We ran PET-MAD on the (210) surface of ZrRuP in Pnma and found that its energy of the N₂ dissociation transition state, optimised and evaluated with a machine-learned interatomic potential is 0.96 eV, its E_ads(N₂, molecular) (MLIP energies and geometries) is -0.79 eV and its N₂ dissociation final-state energy EFS (adjacent fragments, ML potential energies and geometries) is 0.51 eV.
We ran PET-MAD on the (101̄0) face of CaRh₃B₂ (calcium rhodium boride) in P6/mmm and found that its energy of the N₂ dissociation transition state, optimised and evaluated with a machine-learned interatomic potential is 1.06 eV, its E_ads(N₂, molecular) (MLIP energies and geometries) is -1.11 eV and its N₂ dissociation final-state energy EFS (adjacent fragments, ML potential energies and geometries) is -0.47 eV.
We ran PET-MAD on the (0001) surface of Li2Sr3Ni3P2 in R-3m and found that its energy of the N₂ dissociation transition state, optimised and evaluated with a machine-learned interatomic potential is 3.24 eV, its E_ads(N₂, molecular) (MLIP energies and geometries) is -0.38 eV and its N₂ dissociation final-state energy EFS (adjacent fragments, ML potential energies and geometries) is 2.18 eV.
When the (10-11) surface of CaRu6P4 in P-6m2 is calculated with PET-MAD, the energy of the N₂ dissociation transition state, optimised and evaluated with a machine-learned interatomic potential is 0.09 eV, the E_ads(N₂, molecular) (MLIP energies and geometries) is -1.25 eV and the N₂ dissociation final-state energy EFS (adjacent fragments, ML potential energies and geometries) is -0.86 eV.
When the (001) face of LaFe₂Si₂ (lanthanum iron silicide) in I4/mmm is calculated with PET-MAD, the energy of the N₂ dissociation transition state, optimised and evaluated with a machine-learned interatomic potential is 1.26 eV, the E_ads(N₂, molecular) (MLIP energies and geometries) is -0.47 eV and the N₂ dissociation final-state energy EFS (adjacent fragments, ML potential energies and geometries) is -0.07 eV.
We ran PET-MAD on the (130) surface of V3GeN in Cmcm and found that its energy of the N₂ dissociation transition state, optimised and evaluated with a machine-learned interatomic potential is 0.08 eV, its E_ads(N₂, molecular) (MLIP energies and geometries) is -0.74 eV and its N₂ dissociation final-state energy EFS (adjacent fragments, ML potential energies and geometries) is -1.98 eV.
When the (001) face of KSrFe₄As₄ (potassium strontium iron arsenide) in P4/mmm is calculated with PET-MAD, the energy of the N₂ dissociation transition state, optimised and evaluated with a machine-learned interatomic potential is 3.65 eV, the E_ads(N₂, molecular) (MLIP energies and geometries) is -0.26 eV and the N₂ dissociation final-state energy EFS (adjacent fragments, ML potential energies and geometries) is 3.32 eV.
We ran PET-MAD on the (10-10) surface of LuRu3B2 in P6/mmm and found that its energy of the N₂ dissociation transition state, optimised and evaluated with a machine-learned interatomic potential is -0.27 eV, its E_ads(N₂, molecular) (MLIP energies and geometries) is -1.75 eV and its N₂ dissociation final-state energy EFS (adjacent fragments, ML potential energies and geometries) is -1.63 eV.
We ran PET-MAD on the (0001) face of CaRh₃ intermetallic in R3̄m and found that its energy of the N₂ dissociation transition state, optimised and evaluated with a machine-learned interatomic potential is 0.83 eV, its E_ads(N₂, molecular) (MLIP energies and geometries) is -1.15 eV and its N₂ dissociation final-state energy EFS (adjacent fragments, ML potential energies and geometries) is -0.05 eV.
When the (110) face of ErYRh₂ intermetallic in Fm3̄m is calculated with PET-MAD, the energy of the N₂ dissociation transition state, optimised and evaluated with a machine-learned interatomic potential is 0.53 eV, the E_ads(N₂, molecular) (MLIP energies and geometries) is -0.63 eV and the N₂ dissociation final-state energy EFS (adjacent fragments, ML potential energies and geometries) is -0.71 eV.
When the (101̄0) face of NaTc₃Rh₃P₄ (sodium technetium rhodium phosphide) in P6̄m2 is calculated with PET-MAD, the energy of the N₂ dissociation transition state, optimised and evaluated with a machine-learned interatomic potential is 1.83 eV, the E_ads(N₂, molecular) (MLIP energies and geometries) is -0.85 eV and the N₂ dissociation final-state energy EFS (adjacent fragments, ML potential energies and geometries) is 1.15 eV.